DFT results

Within PET-MAD-S 1.6 (machine-learned potential), In2Al3As5 in Cm, monoclinic is found to have a bulk modulus of 63 GPa.